{"formula": "amorphous-phase InGaZnO4", "case": "Zn atom (bonded to 5 O and 1 H; to 5 O without the defect; 1.84 Å from the defect) at an O vacancy holding two H (charge 0; as two H on metals; the missing O was bonded to 1 In and 2 Ga; nearest metals Ga at 2.0 Å, Ga at 2.0 Å, In at 2.4 Å, Zn at 2.9 Å and Zn at 3.0 Å)", "xc": "LAK on r²SCAN geometries", "remark": "such values missed their lab check; a learned potential made the glass", "quadrupole coupling C_Q of ⁶⁷Zn [MHz]": -15.6}
{"formula": "amorphous SiO2 at a free-OH density of 1.4 nm⁻²", "case": "ligand transfer O* + Hhfac → O-H* + hfac*, which hands hfac to a top Si atom (originally bonded to 4 O), 1.45 nm² cell", "xc": "r²SCAN+rVV10", "remark": "one patch of a glass that a learned potential made; other bonds change too; the site is in a strained three-membered ring; the surface is metastable, as it has a lower form", "length of the new O-Si bond in the product [Å]": 1.66, "length of the new H-O bond in the product [Å]": 0.97}